Calculated properties

Compound & Case & Method & Remark & Result \\
\hline
vitreous HfSiO4 & reaction Hf-O + NH3 → Hf-NH2 + H-O of one molecule with one Hf-O bond, single representative site, r(Hf–O) = 2.07 Å, 6 O on the attacked Hf, 1 Si + 2 Hf on the leaving O, angles to the bond 100°/141° & transition-state theory on r2SCAN+rVV10 & not checked against measurements; a learned potential made the glass; may be several orders of magnitude too high; the search is unsure in glasses with a metal; the attacked bond doesn't fully break; no tunnelling or back reaction & log10 rate coefficient (s⁻¹, molecule already at the bond, 25 °C) -14.6; lg r at 25 °C (reaction frequency r per bond in s⁻¹, gas uptake equilibrated at 1 bar) -18.3 \\
gas-phase reaction SiH3Br → SiHBr + H2 & - & transition-state theory on ωB97M(2)//PBE0-D3(BJ) with Lindemann falloff & the same calculation in ωB97M-V missed its lab check on main-group rates & log10 k(T, p) in s⁻¹ for T = 300 °C, p = 100 Pa, bath gas N2 -11.5 \\
inward diffusion of B at the ferromagnetic Co(0001) surface & 2.1 × 10¹⁴ B atoms/cm², from the preferred adsorption site to the preferred site up to 2.15 Å below the surface & rev-vdW-DF2 + harmonic transition-state theory & not checked against measurements & log10 k (k in s⁻¹) at 200 °C -2.8; log10 k (k in s⁻¹) at 300 °C -0.1; log10 k (k in s⁻¹) at 400 °C 1.8 \\
amorphous SiO2 with one OH group to six Si (modelled as Si36O75H6) & reaction Si-OH + NH3 → Si-NH2 + H2O of one molecule with one Si-OH bond, at one 1.61 Å bond picked for a low transition state, with the attacked Si bonded to 4 O, and the leaving O to 1 H and 1 Si at an angle of 131° to the bond & transition-state theory on r2SCAN+rVV10 & not checked against measurements; the glass is a bond-switching model; other bonds change too; may be several orders of magnitude too high; the highest of 2 saddles; no tunnelling or back reaction & log10 rate coefficient (s⁻¹, molecule already at the bond, 25 °C) -7.8; lg r at 25 °C (reaction frequency r per bond in s⁻¹, gas uptake equilibrated at 1 bar) -9.7 \\